Crystal & Space group & System & Theory & Result & measured \\
\hline
Ce1 Fe4 Si4 Th3 & P4mm & - & r2SCAN & average volume per atom 19.1 A^3/atom & - \\
Hf6 O13 Pb1 & P$\bar{1}$ & - & r2SCAN & shear modulus G 75 GPa; Young's modulus E 195 GPa & - \\
Cr1 N4 V1 Zr2 & Cm & - & r2SCAN & E$_f$ -1.46 eV atom⁻¹ & - \\
Al4 Cs1 Cu1 Ge4 S12 Zn1 & I$\bar{4}$ & - & r²SCAN+rVV10 & shear modulus G 21 GPa; Young's modulus E 53 GPa & - \\
Ba1 F7 Nb1 & Pa$\bar{3}$ & - & PBEsol & bulk modulus B 47 GPa & - \\
Ge1 S3 Sc6 & P2$_1$/m & - & r²SCAN+rVV10 & shear modulus G 46 GPa; Young's modulus E 118 GPa & - \\
Na2ZnP2O7 & P42/mnm & - & r2SCAN & E$_f$ -2.33 eV atom⁻¹ & - \\
Cu1 In1 Pb2 & Ccce & - & r2SCAN & D$_{calc}$ 9.83 g/cm³; signed distance to the hull of all other phases (positive above) 72 meV atom⁻¹; atomisation energy per atom 2.94 eV atom⁻¹; DOS at E$_F$ 0.42 per eV per atom & - \\
Ni2Ga2Ge & P3m1 & (11-20) surface, no spin & r2SCAN & work function φ 4.72 eV & - \\
AgPbRu2O7 & Imma & (100) surface & r2SCAN & work function φ 5.45 eV & - \\
As1 P3 & Pm & - & vdW-DF3-opt2 & D$_{calc}$ 3.41 g/cm³; signed distance to the hull of all other phases (positive above) 45 meV atom⁻¹ & - \\
Bi2 K3 O12 V3 & C2/c & - & r2SCAN & self-trapping energy of the electron polaron 0.83 eV; energy of the self-trapped electron level below the conduction band edge 1.84 eV; E$_{ST}$ (electron localised on a metal or metalloid) 0.83 eV & - \\
Hf1 Mg1 Sc2 Te6 & Fdd2 & - & r²SCAN+rVV10 & net magnetic moment μ 0.00 μ_B/atom & - \\
Mo1 O40 Pb8 Ti15 & Pm & - & r²SCANh & calculated band gap with SOC 1.67 eV; D$_{calc}$ 6.16 g/cm³; signed distance to the hull of all other phases (positive above) 45 meV atom⁻¹ & - \\
LaZr2N3 & P-3m1 & (10-12) surface & RPBE & E$_{ads}$(H) from RPBE -0.38 eV & - \\
Be3 Cd2 S1 Se4 & P1 & Vac$_{Cd}^{0}$ center, Cd-rich & r²SCAN+rVV10 & ΔE$_f$ 3.77 eV & - \\
Hf2AlC & Cmcm & - & r2SCAN & D$_{calc}$ 10.32 g/cm³; atomisation energy per atom 6.74 eV atom⁻¹; DOS at E$_F$ 0.281 per eV per atom & Hf2AlC (P63/mmc): density 9.94 g/cm³ (theoretical density from lattice parameters) \\
(001) Ba1 O4 Si1 Sr1 surface & Pnma & - & r2SCAN & ionization potential (IP) 4.48 eV & - \\
MoAlSiH & Pnma & - & r2SCAN & E$_f$ -0.18 eV atom⁻¹ & - \\
B1 Cu1 Li2 S5 Sn1 & C222$_1$ & - & r²SCANh & calculated band gap E$_g$ 2.42 eV & - \\
Bi1 Ca1 O6 Sr1 Y1 & P$\bar{1}$ & - & r2SCAN & bulk modulus B 132 GPa & - \\
CrMoN2 & P63/mmc & - & r2SCAN & shear modulus G 163 GPa; Young's modulus E 411 GPa & - \\
(010) CsGaS$_2$-mC16 surface & C2/c & - & r²SCAN+rVV10 & ionization potential (IP) 4.92 eV & - \\
(101) Co3 Fe13 surface & P4/mmm & - & r2SCAN & surface energy γ 2.61 J m⁻² & - \\
(10$\bar{1}$0) C2 Ta1 V2 Zn1 surface & P6$_3$/mmc & - & r2SCAN & work function φ 3.77 eV & - \\
Na9CaZr24N36 & Pm & - & r2SCAN & net magnetic moment μ 0.00 μ_B/atom & - \\
B5 Bi3 O12 & Pnma & no spin & HSE06+D3 & E$_f$ -2.08 eV atom⁻¹ & - \\
Ge2 O5 Pb1 & P2$_1$/c & N$_{O}$ center & the study of a defect in DD-RSH-CAM (with r²SCAN's lattice and size correction) & depth of the defect donor level below the conduction band edge (DD-RSH-CAM functional) 4.47 eV; acceptor charge transition level (CTL) of the defect above E$_V$ in DD-RSH-CAM 2.47 eV; deepest defect level from the nearest band edge (DD-RSH-CAM) 2.47 eV & - \\
(010) Mn1 Si2 Ti1 surface & Pbam & - & r2SCAN & work function φ 3.83 eV & - \\
InAl3Sb4 & Pmn21 & interstitial H & r²SCAN, against HSE06's band edges & E$_C$ − E$_D$ 0.92 eV; deepest defect level measured from the nearest band edge 0.46 eV; defect acceptor level above the valence band edge 0.46 eV; H⁺ interstitial formation energy at the valence band edge 1.46 eV & - \\
Gd2 O10 Rb5 Sc3 & Cmcm & - & HSE06 & calculated minimum direct band gap 5.07 eV; calculated band gap with SOC 4.99 eV & - \\
Ni2GaSi & P-6m2 & - & r2SCAN & shear modulus G 84 GPa; Young's modulus E 216 GPa & - \\